Formula; Space group; Case; Functional; Result
Hf3IrAu2Al3; P-62m; (10-10) surface, 5.8 Å film; DFT (r2SCAN); "mean nearest-neighbour distance 2.571 Å; slab thickness between the outermost nuclei 4.406 Å; smallest interatomic separation 2.520 Å"
Pd4PtNb(100) slab; Cmmm, no. 65; 7.8 Å thick; DFT (r2SCAN); "mean nearest-neighbour distance 2.647 Å; slab thickness between the outermost nuclei 5.927 Å; smallest interatomic separation 2.580 Å"
TaMg2N3(100) slab; Cmc21, no. 36; 10.1 Å thick; hybrid DFT (HSE06); "mean nearest-neighbour distance 1.952 Å; slab thickness between the outermost nuclei 8.165 Å; smallest interatomic separation 1.878 Å"
HfGe; -; (001)-oriented slab, around 10 angstroms thick, outermost germanium swapped out for silicon; DFT (PBEsol); "mean nearest-neighbour distance 2.602 Å; distance between the outermost atomic planes 7.815 Å; nearest-neighbour distance from a substitution site to the rest of the slab 2.517 Å"
Al2Pd5Y(100) slab; I4/mmm, no. 139; 10.2 Å thick; DFT (r2SCAN); "mean nearest-neighbour distance 2.604 Å; slab thickness between the outermost nuclei 8.489 Å; smallest interatomic separation 2.469 Å"
Pt4CoV5(110) slab; P4/mmm, no. 123; 7.5 Å thick; DFT (r2SCAN); "mean nearest-neighbour distance 2.532 Å; slab thickness between the outermost nuclei 5.683 Å; smallest interatomic separation 2.329 Å"
NaInSi2O6; C2/c; (001) surface, 10.3 Å film; hybrid DFT (HSE06); "mean nearest-neighbour distance 1.708 Å; slab thickness between the outermost nuclei 9.906 Å; smallest interatomic separation 1.550 Å"
LaSO(110) slab; Cmce, no. 64; 10.7 Å thick; DFT (r2SCAN); "mean nearest-neighbour distance 2.217 Å; slab thickness between the outermost nuclei 9.969 Å; smallest interatomic separation 2.090 Å"
Zn2AgY3Mg3(10-10) slab; P-62m, no. 189; 6.5 Å thick; DFT (r2SCAN); "mean nearest-neighbour distance 2.858 Å; slab thickness between the outermost nuclei 5.023 Å; smallest interatomic separation 2.761 Å"
Mo5Nb4Ti(110) slab; P4/mmm, no. 123; 9.0 Å thick; DFT (r2SCAN); "mean nearest-neighbour distance 2.694 Å; slab thickness between the outermost nuclei 6.730 Å; smallest interatomic separation 2.609 Å"
AlPtCa(100) slab; Pnma, no. 62; 14.2 Å thick; DFT (r2SCAN); "mean nearest-neighbour distance 2.672 Å; slab thickness between the outermost nuclei 13.29 Å; smallest interatomic separation 2.415 Å"
TiRuRhZn; -; (110) film, about 8 Å thick, with Pd for the outermost Rh; DFT (PBEsol); "mean nearest-neighbour distance 2.525 Å; distance between the outermost atomic planes 6.841 Å; nearest-neighbour distance from a substitution site to the rest of the slab 2.588 Å"
UPb2TeO8; P21/c; (001) surface, 4.0 Å film; hybrid DFT (HSE06); "mean nearest-neighbour distance 1.946 Å; slab thickness between the outermost nuclei 3.508 Å; smallest interatomic separation 1.779 Å"
CoFe2Mn(110) slab; Pmm2, no. 25; 10.2 Å thick; DFT (r2SCAN); "mean nearest-neighbour distance 2.413 Å; slab thickness between the outermost nuclei 9.348 Å; smallest interatomic separation 2.359 Å"
Fe4Co3Pd; I4/mmm; (100) surface, 3.8 Å film; DFT (PBEsol); "mean nearest-neighbour distance 2.362 Å; slab thickness between the outermost nuclei 2.779 Å; smallest interatomic separation 2.280 Å"
Ba2CN2Br2(010) slab; C2/m, no. 12; 4.6 Å thick; hybrid DFT (HSE06); "mean nearest-neighbour distance 2.184 Å; slab thickness between the outermost nuclei 3.005 Å; smallest interatomic separation 1.226 Å"
Rh4PdAl5; P4/mmm; (110) surface, 8.3 Å film; DFT (r2SCAN); "mean nearest-neighbour distance 2.536 Å; slab thickness between the outermost nuclei 6.473 Å; smallest interatomic separation 2.462 Å"
Al2Se3(110) slab; Imm2, no. 44; 7.3 Å thick; hybrid DFT (HSE06); "mean nearest-neighbour distance 2.313 Å; slab thickness between the outermost nuclei 6.306 Å; smallest interatomic separation 2.279 Å"
PdBaP(11-20) slab; P-6m2, no. 187; 8.3 Å thick; DFT (r2SCAN); "mean nearest-neighbour distance 2.647 Å; slab thickness between the outermost nuclei 6.523 Å; smallest interatomic separation 2.323 Å"
TiWO4(110) slab; I41md, no. 109; 4.7 Å thick; DFT (r2SCAN); "mean nearest-neighbour distance 1.865 Å; slab thickness between the outermost nuclei 4.925 Å; smallest interatomic separation 1.837 Å"
In2Zn2O5(11-20) slab; R3m, no. 160; 5.2 Å thick; hybrid DFT (HSE06); "mean nearest-neighbour distance 1.990 Å; slab thickness between the outermost nuclei 3.719 Å; smallest interatomic separation 1.886 Å"
rock-salt ZrN(001) slab; Fm-3m, no. 225; 6.8 Å thick; DFT (r2SCAN); "mean nearest-neighbour distance 2.230 Å; slab thickness between the outermost nuclei 4.743 Å; smallest interatomic separation 2.160 Å"
Fr4HfTe4; I-42m; (110) surface, 21.9 Å film; DFT (r2SCAN); "mean nearest-neighbour distance 3.266 Å; slab thickness between the outermost nuclei 21.51 Å; smallest interatomic separation 2.690 Å"
Cu5PdY6(010) slab; Cmmm, no. 65; 14.6 Å thick; DFT (r2SCAN); "mean nearest-neighbour distance 2.860 Å; slab thickness between the outermost nuclei 12.41 Å; smallest interatomic separation 2.805 Å"